DFT results

amorphous GeS2, one triplet O2 molecule, at one cell's bottleneck, in a ring of 9 Ge and 9 S atoms, centred 2.48 Å from the nearest atom of the undisturbed glass, closest contact O to S 3.00 Å
functional: r²SCAN+rVV10
remark: not checked against measurements; a learned potential made the glass; the search can miss sites where the gas takes an electron or reacts; the top is approximate, as no saddle converged
E$_{a}$ for permeation (highest transition state on the easiest route through the glass vs. the free gas): 0.13 eV
diffusion energy barrier ΔE$_{diff}$ (top of the easiest pathway through the glass, with the lowest-energy site as zero): 0.38 eV
ZPE correction to the permeation barrier: 0.03 eV

silicon (amorphous, hydrogenated, 10 at.% H, cell formula H$_{12}$Si$_{108}$), one Kr atom, at one cell's bottleneck, in a ring of 16 Si atoms, centred 1.36 Å from the nearest atom of the undisturbed glass, closest contact Kr to H 2.31 Å
functional: PBE0-D3(BJ) on r²SCAN+rVV10 geometries
remark: not checked against measurements; a learned potential made the glass
E$_{a}$ for permeation (highest transition state on the easiest route through the glass vs. the free gas): 2.23 eV
diffusion energy barrier ΔE$_{diff}$ (top of the easiest pathway through the glass, with the lowest-energy site as zero): 2.03 eV

SnO$_{2}$ glass, one H2O molecule
functional: r²SCAN on r²SCAN+rVV10 geometries
remark: not checked against measurements; a learned potential made the glass; for the intact gas, which may also react with the glass; may be too low, as a cell with no path isn't counted; in some cells the barrier is only a lower bound for its path
barrier to permeation (highest point of the easiest path through the glass, relative to the free gas, median from one cell): 2.80 eV
barrier to diffusion (highest point of the easiest path through the glass, relative to the lowest site, median from one cell): 3.22 eV

GeSe$_{2}$ glass, one H2 molecule
functional: r²SCAN+rVV10
remark: not checked against measurements; a learned potential made the glass
median permeation activation energy E$_{P}$ (5 cells, maximum along the most favorable pathway through the glass, measured from the free gas): 0.30 eV
permeation barrier including zero-point energy, from the gas phase to the top of the easiest path through the glass (median over 5 cells): 0.38 eV
median E$_{a}$ for diffusion (highest transition state on the easiest route through the glass vs. the most stable site, n = 5 cells): 0.42 eV
E$_{diff}$ incl. ZPE (top of easiest path through the glass vs. lowest site, median of 5 cells): 0.46 eV